{"compound": "Zr4TiZn5", "space_group": "P4/mmm", "method": "DFT (LDA)", "remark": "doubtful: it includes the strain energy of another functional's geometry", "formation energy [eV per atom]": -0.3}
{"compound": "LaSrAsS", "space_group": "R3m", "method": "DFT (PBEsol)", "formation energy [eV per atom]": -1.8}
{"compound": "TiV5S6", "space_group": "P-31m", "method": "DFT (r2SCAN)", "formation energy [eV per atom]": -1.1}
{"compound": "ZnPt4Sc5", "space_group": "P4/mmm", "method": "DFT (PBEsol)", "formation energy [eV per atom]": -1.1}
{"compound": "Au6SrSi", "space_group": "R-3m", "method": "r2SCAN+rVV10", "remark": "doubtful: it includes the strain energy of another functional's geometry", "formation energy [eV per atom]": -0.3}
{"compound": "Al3Cu3Ni", "space_group": "R3m", "method": "DFT (LDA)", "remark": "doubtful: it includes the strain energy of another functional's geometry", "formation energy [eV per atom]": -0.2}
{"compound": "MgCd2HgTe4", "space_group": "I-4", "method": "MACE-MPA-0+D3(BJ) (machine-learned potential)", "formation energy [eV per atom]": -0.4}
{"compound": "IrRuMo4Ta2", "space_group": "Pmmm", "method": "DFT (LDA)", "formation energy [eV per atom]": -0.1}
{"compound": "RhCoRu6Sc8", "space_group": "Cmmm", "method": "DFT (PBEsol)", "formation energy [eV per atom]": -0.6}
{"compound": "ordered BiSbS1.5Se1.5", "space_group": "Pmc2_1", "method": "r2SCAN+D3(BJ)+SOC", "formation energy [eV per atom]": -0.3}
{"compound": "ordered Cs0.5Rb0.5PbBi", "space_group": "Imm2", "method": "N12", "remark": "doubtful: it includes the strain energy of another functional's geometry", "formation energy [eV per atom]": -0.2}
{"compound": "ZnPdYb", "space_group": "Pnma", "method": "DFT (PBEsol)", "formation energy [eV per atom]": -0.7}
{"compound": "Ag5Pd2La4", "space_group": "P2/m", "method": "r2SCAN+SOC", "remark": "doubtful: it includes the strain energy of another functional's geometry", "formation energy [eV per atom]": -0.4}
{"compound": "ordered Zr0.75Ti0.25As", "space_group": "P3m1", "method": "MACE-MPA-0 (machine-learned potential)", "formation energy [eV per atom]": -1.1}
{"compound": "Sn3PtRu2Mg3", "space_group": "P-62m", "method": "DFT (PBEsol)", "formation energy [eV per atom]": -0.3}
{"compound": "PdPt2Ca3Sr", "space_group": "R3m", "method": "DFT (LDA)", "remark": "doubtful: it includes the strain energy of another functional's geometry", "formation energy [eV per atom]": -0.7}